Simulation summary

Within HSE06 hybrid DFT, B on Si's site next to interstitial H in 4H-SiC [P63mc] (4H polytype, charge -1, spin 1/2, on the hexagonal site of Si, about C3v symmetry, nucleus: C with 4 Si at 1.88 to 1.89 Å, 3.55 Å from the atom with the most spin, mean of 3 alike) is found to have a ¹³C isotropic hyperfine parameter a_iso of 17.5 MHz, a ¹³C anisotropic hyperfine parameter b (A∥ = a + 2b) of 0.23 MHz, a ∫(ρ↑ − ρ↓) dV over the atom's Voronoi cell of 0.003 electrons and a s-orbital spin population in the atom's PAW sphere of 0.002 electrons.

Within PBEsol on HSE06 geometries, substitutional fluorine in C [Fd-3m] (charge 0, spin 3/2, about C3v symmetry, nucleus: C with 4 C at 1.53 to 1.55 Å, 2.31 Å from the atom with the most spin, mean of 3 alike) (remark: a state with opposed spins is lower; not HSE06's ground state) is found to have a ¹³C isotropic hyperfine parameter a_iso of 16.2 MHz, a ¹³C anisotropic hyperfine parameter b (A∥ = a + 2b) of 1.85 MHz and a ∫(ρ↑ − ρ↓) dV over the atom's Voronoi cell of 0.047 electrons.